DFT results

* HgCdNiF$_{6}$ (space group P-31c): r²SCAN+U electron effective mass in the ab plane 0.47 m_0, electron m* (∥ c) 0.53 m_0
* Y$_{2}$MgRh$_{2}$ (space group Immm): DFT (r2SCAN) incompressibility 97 GPa